[DFT-PBEsol] rhombohedral Mg-Cu compound MgCu2 (R-3m, #166), Cd substituting for Mg, doped at 1 in 8, biaxially strained by -1.5% in the (111) plane: lattice constant a = 4.835 Å, cell length c = 12.18 Å, average distance from the dopant site to its 16 nearest neighbors = 2.898 Å, volume change per atom = 0.110 %
[SevenNet-l3i5+D3(BJ) (machine-learned potential)] rhombohedral ordered Cd0.5Zn0.5Se0.5Te0.5 (R3m, #160), neutral Zn antisite on the Te site, 28-atom supercell, referenced to the pure elements: formation enthalpy = 2.43 eV
[DFT-PBEsol] CsCl-type ScAl (110) surface, slab thickness = 11.8 Å: computed band gap = 0.00 eV
[DFT (r2SCAN)] monoclinic Y2GeSiO7 (Cm, #8) (remark: doubtful): hole conductivity effective mass (directional harmonic mean) = 2.814 m₀
[DFT-PBEsol] GaAl2Sb3 (P3m1), (11-20) surface, 4.3 Å film: ionisation energy = 5.04 eV
[DFT (r2SCAN)] orthorhombic TiVGe4 (titanium vanadium germanide) (F222, #22), Nb substituting for vanadium, 1 of 6 replaced: lattice constant a = 4.950 Å, lattice parameter b = 8.540 Å, cell length c = 8.678 Å, average distance from the dopant site to its 10 nearest neighbors = 2.789 Å, volume change per atom = 1.024 %
[HSE06@PBE] cubic diamond (carbon): computed maximum bandgap in the neighbourhood of the Fermi energy = 5.312 eV, computed energy of the lowest unoccupied state relative to the highest occupied state = 5.312 eV; vs experiment: band gap 5.33 eV (diamond, indirect)
[DFT (r2SCAN)] hexagonal-diamond germanium (11-20) surface, film thickness: 4.0 Å, termination: H: CBM depth below vacuum = 2.49 eV